{"compound": "Fe1 Hf2 Ir1", "space_group": "P4/mmm", "method": "r²SCAN + SOC", "magnetic anisotropy constant K [MJ/m³]": 0.078, "E_MCA [meV per magnetic atom]": 0.032}
{"compound": "Zr3TaFe4", "space_group": "P4/mmm", "method": "r²SCAN + SOC", "magnetic anisotropy constant K [MJ/m³]": 1.08}
{"compound": "Co1 Fe2 Si1", "space_group": "Pmmm", "method": "r²SCAN + SOC", "magnetic anisotropy constant K [MJ/m³]": 0.0014, "E_MCA [meV per magnetic atom]": 0.0001}
{"compound": "TiFeRhPt", "space_group": "I-4m2", "method": "r²SCAN + SOC", "magnetic anisotropy constant K [MJ/m³]": -0.081, "E_MCA [meV per magnetic atom]": -0.029}